Computed values

| Formula | Case | Theory | Remark | ν̃_harm [1/cm] | Harmonic frequency of the deuterated isotopologue (D replacing H) [1/cm] |
|---|---|---|---|---|---|
| Si(100)-(2×1), with one H on each dimer atom | band of the skeletal bend at Si bonded to C, two O and Si (mixed with the skeletal bend at CH2 bonded to two C; the lower in wavenumber of 2 such; one mode per cell) at the reacting site after the step Si-H* + Si(nPr)(OMe)3 → Si-Si(nPr)(OMe)2* + MeOH, 1.2 nm² cell | r2SCAN+rVV10 | the product may have lower forms; less sure, as it couples to atoms that were held | 307 | 279 |